Simulation summary

1. triclinic Ge1 Na4 O5 (P-1): a learned potential, on a structure that the potential relaxed and DFT didn't volume of the MLFF-optimized structure without DFT optimization 13.59 Å³ per atom, ΔEf with both energy and relaxation from an ML potential instead of DFT -1.711 eV atom⁻¹, MLIP energy above competing phases (MLIP-relaxed structure, no DFT relaxation) 76 meV/atom
2. hexagonal B1 Li6 N3 (P6₃/m): a learned potential, on a structure that the potential relaxed and DFT didn't volume of the MLFF-optimized structure without DFT optimization 8.86 Å³ per atom, ΔEf with both energy and relaxation from an ML potential instead of DFT -0.674 eV atom⁻¹, MLIP energy above competing phases (MLIP-relaxed structure, no DFT relaxation) 65 meV/atom